At the DD-PBE0 on HSE06 geometries level, interstitial F next to interstitial F in 4H-SiC in P63mc (4H polytype, charge -1, spin 1/2, about Cs symmetry, nucleus: Si with 4 C at 1.85 to 1.89 Å, 4.41 Å from the atom with the most spin) (remark: this charge is never the stable one) shows a Voronoi atomic spin population ρ of 0.005 electrons.

At the RPBE level, a single Cu adatom on W(110) with 0.25 ML Sb substituted into the top layer (remark: the same calculation in r2SCAN+rVV10 missed its lab check on metal adatoms; the added element's arrangement is assumed) shows an E_ads (vs. isolated atom, negative = bound) of -2.619 eV.

At the ωB97M-V//ωB97X-D3(BJ) level, the vapor-phase ligand metathesis of YCl₃ with Al(CH₃)₃ giving Y(CH₃)Cl₂ and Al(CH₃)₂Cl (remark: not checked against measurements) shows an enthalpy of reaction at 298 K of 63.1 kJ mol⁻¹, a Gibbs free energy of the products relative to the reactants at 100 °C and 1 bar of 51.9 kJ mol⁻¹, a Gibbs free energy of the products relative to the reactants at 200 °C and 1 bar of 48.7 kJ mol⁻¹, a Gibbs free energy of the products relative to the reactants at 300 °C and 1 bar of 45.5 kJ mol⁻¹ and a Gibbs free energy of the products relative to the reactants at 400 °C and 1 bar of 42.3 kJ mol⁻¹.

According to B2GP-PLYP-D3(BJ)//ωB97X-D3(BJ), the gas-phase dissociative electron attachment e⁻ + SnH(OH)2 → Sn(OH)2 + H⁻ (remark: not checked against measurements) has a reaction threshold energy from thermochemistry at 0 K of 0.26 eV.

According to rev-vdW-DF2, the reaction IrH(CO)3* → Ir(CO)3* + H* on Al/Ir-terminated IrAl(110) has an Ir–H distance in the transition state, breaking bond of 2.36 Å, a ν‡ (magnitude of the imaginary frequency, fixed slab) of 329 1/cm, a net Bader charge of the adsorbate at the transition state of -0.97 e and a ZPVE correction to the forward barrier height of -0.02 eV.

At the r2SCAN with HSE06 band edges level, a Ti interstitial defect in alpha-Ga₂O₃ (remark: a lower state may be missing; less sure for a partly filled d or f shell; an unsure finite-size correction; a charge may not be stable; the host's gap may be too narrow) shows a (+3/+2) triple donor level above the valence band of 3.58 eV and a (+3/+2) triple donor level below the conduction band of 1.05 eV.

According to rev-vdW-DF2//r2SCAN+rVV10, the reaction O-H* + HfCp2Cl2 → O-Hf(C5H5)Cl2* + CpH (HfCp2Cl2 = dichlorobis(cyclopentadienyl)hafnium) on a-HfO₂ with a surface OH coverage of 6.7 per nm² (supercell area of 1.19 nm²) (remark: not checked against measurements; one patch of a glass that a learned potential made) has a reaction energy to the adsorbed products, relative to the separated reactants of -1.53 eV, an overall reaction energy, separated reactants to separated products of -1.20 eV and an E_des of the gaseous product of 0.34 eV.

According to r2SCAN with semicore states, an In atom (bonded to 5 O at 2.09 to 2.24 Å) in amorphous In-Ga-Zn oxide (In:Ga:Zn = 3:1:2) (defect-free, quenched sample 2) (remark: such values missed their lab check, which had only other elements; a learned potential made the glass) has a ¹¹⁵In NQCC (C_Q) of 217 MHz.

At the r2SCAN-D4/SMD//B3LYP-D4 level, the process CH₃C(O)OOH + Si(OH)(CH₃)(SiH₃)₂ → CH₃COOH + Si(OH)(CH₃)(SiH₃)(OSiH₃) in the aqueous phase (pure water as a continuum only, non-dissociated solutes at 1 mol/L) (remark: checked against only a few measurements) shows a free energy of reaction ΔGr (T = 25 °C) of -516.0 kJ mol⁻¹.

At the RPBE//r2SCAN+rVV10 level, initially clean β-Si₃N₄(101̄0) with 2.3 N/nm² replaced by F (3 F per N) (cell area 1.32 nm²) (remark: a rebuilt layer, which a real surface needn't reach) shows a shift of the vacuum level from the unmodified surface, relative to the potential deep in the slab of 0.88 eV.

At the HSE06 ΔSCF on r2SCAN geometries level, N on the O site neighboring F on the O site in ZnO (charge 0, atom: N with 4 Zn at 1.88 to 1.94 Å, part of the defect) (remark: such values missed their lab check) shows a ΔEB(N 1s) relative to N_O (q = -1) of 0.61 eV.

At the BEEF-vdW on rescaled rev-vdW-DF2 geometries level, one silicon atom incorporated at the molybdenum lattice site 0.6 Å below the Mo₃Si (110) surface terminated by silicon (remark: the same calculation in rev-vdW-DF2 missed its lab check on pure metals) shows a substitution energy of Si for Mo relative to bulk Si and bulk Mo of 0.98 eV and an energy of the impurity at this site relative to the same kind of site 4.1 Å deep (negative means more stable here) of -0.05 eV.

According to RPBE//rev-vdW-DF2, the formation of CHCHCHCHCH(ad) from an adsorbed Cp ligand on (110)-oriented molybdenum (remark: not checked against measurements) has an energy of reaction with all species adsorbed separately of -0.46 eV.

According to ωB97X-D3(BJ), the activated complex of the gas-phase reaction in which SiHCl₃ silylates Al(CH₃)₂Cl to yield Al(SiCl₃)(CH₃)Cl and CH₄ (reaction path with 2S+1 = 1) has a bond-forming H···C distance of 1.51 Å and a Mayer bond order of the forming H-C bond of 0.30.

At the scalar-relativistic r2SCAN level, an isolated pair of neutral O and Ba atoms (lowest electronic state found, spin-unrestricted) shows a 2M_S at R = 0.7 Å of 0.00, a 2M_S at R = 0.8 Å of 0.00, a 2M_S at R = 0.9 Å of 0.00, a 2M_S at R = 1 Å of 0.00, a 2M_S at R = 1.1 Å of 0.00 and a 2M_S at R = 1.2 Å of 0.00.

At the RPBE ΔSCF on r2SCAN+rVV10 geometries level, a Cl atom (bonded to Ti of the surface; accepting an H bond from O; one of 2 alike) of reacted Cl2 (split into 2 × Cl (on Ti)) on TiN(111), with a full layer of O in the places of the next N, and H on one O in three (coverage 1.08 per nm²) (remark: its lab check passed, but had no case like this; an idealized termination; other products may be lower) shows a binding energy of the Cl 2p3/2 photoemission line (zero at the Fermi level, calibrated using one measured line) of 198.52 eV.

At the r2SCAN+rVV10 level, PhSH adsorbed on bare Co(0001) (molecular adsorbate, areal density 1.19 nm⁻²) (remark: at best metastable, as a reacted form is lower in r2SCAN+rVV10) shows a min. d(C–Co), adsorbate C to surface Co of 2.02 Å, a min. d(S–Co), adsorbate S to surface Co of 2.23 Å, a largest C-C bond length change, adsorbed minus free molecule of 0.048 Å, a largest Δd(S-H) on adsorption of 0.042 Å and a largest Δd(C-H) on adsorption of 0.011 Å.

According to rev-vdW-DF2, N–O bond scission of NO* to N* + O* over the Al/Co termination of CoAl(110) (remark: this method missed its lab check) has a forward activation barrier from the adsorbed reactant of 0.33 eV.

At the LAK on r2SCAN geometries level, an In atom (bonded to 5 O; 3.99 Å from the defect) (the lower in coupling of 2 such) at an O vacancy (charge 0; the missing O was bonded to 4 In; nearest metals In at 2.0 Å, In at 2.0 Å, In at 2.4 Å, In at 2.7 Å and In at 4.0 Å) in amorphous In₂O₃ (a-In₂O₃) (remark: such values missed their lab check, which had only other elements; a learned potential made the glass; it may ionize in a larger cell) shows a ¹¹⁵In NQCC (C_Q) of -178 MHz.

According to ωB97M-V/SMD//B3LYP-D4, the second transition state in the aqueous cleavage of the Si-N bond of Si(NH2)3-NHBH2 (a cluster model of SiBN) by acid hydrolysis with H3O⁺ (3 further explicit waters, etchant at 1 mol/L, associative path; at this point: 3 H transfers) has a Si(central)–N(leaving) Wiberg index of 0.65, an IAO atomic charge at the Si centre of 1.73 e and an IAO charge on the leaving N of -0.93 e.

At the a collision-limit estimate on PBE0-D3(BJ) level, the gas-phase reaction Se(iPr)2 → Se(iPr) + iPr (remark: not checked against measurements) shows an upper-bound log10 k(p→∞) at 200 °C, with k in s⁻¹ of -7.4, an upper-bound log10 k(p→∞) at 300 °C, with k in s⁻¹ of -2.5 and an upper-bound log10 k(p→∞) at 400 °C, with k in s⁻¹ of 0.9.

At the r2SCAN level, As on Ta's site in B-Ta2O5 in C2/c shows a net atomic charge of As from Bader analysis, defect charge state +2 of 2.88 e, a net atomic charge of As from Bader analysis, defect charge state 0 of 2.90 e and a net atomic charge of As from Bader analysis, defect charge state -2 of 1.94 e.

According to rev-vdW-DF2, a 5-layer stack of MoS2 in AbA BcB CaC AcA CbC stacking (stacking written from the bottom layer up, anion sites capitalized) (remark: not checked against measurements) has an a (constrained to the monolayer lattice constant aML) of 3.163 Å, an interlayer adhesion energy per interface of 22.69 meV/Å², an electrostatic potential of the top vacuum region relative to the bottom one of -189.1 mV and an out-of-plane 2D polarization (positive upward) of -1.674 pC/m.

At the ωB97X-D3(BJ) level, an intermediate in the oxidative addition reaction Ni(CO)₃ + SiH₂Cl₂ → Ni(SiH₂Cl)Cl(CO)₃ in the gas phase (singlet, containing both reactant and product bonds, off the reaction pathway) shows a Si-Cl internuclear distance for the bond broken in going from reactants to products of 2.33 Å, a Mayer bond order of the Si–Cl bond broken in the reaction of 0.62, a Ni-Si bond distance (bond that forms during the reaction) of 2.31 Å, a Mayer bond index of the Ni-Si bond that the reaction creates of 0.60, a Ni-Cl bond distance (bond that forms during the reaction) of 2.27 Å and a Mayer bond index of the Ni-Cl bond that the reaction creates of 0.54.